formula; case; theory; remark; In 1s binding energy shift in the initial-state approximation, relative to the In mean in the pristine film [eV]; In 1s binding energy shift without final-state effects, relative to the same atom in the absence of the defect [eV]
low-density amorphous InGaZnO₄ (5.24 g/cm³); "In atom (bonded to 5 O; 2.74 Å from the defect) at interstitial H (charge +1; as a hydroxyl; nearest metals Zn at 2.5 Å, In at 2.7 Å, Ga at 3.2 Å, Ga at 3.4 Å and Zn at 3.5 Å)"; r2SCAN; "not checked against measurements; a learned potential made the glass; without the cell's charged background, about 0.2 eV higher per unit of positive charge; with the core hole its sign may differ"; 0.31; 0.17